Simulation summary

PtRh₆Co (C2/m, #12) by r2SCAN → theoretical bandgap 0.00 eV
Ca₂LiNaCl₆ (R3, #146) by r²SCAN+rVV10 → magnitude of the Li quadrupole coupling constant 0.0086 MHz, highest Li NQR frequency 0.0043 MHz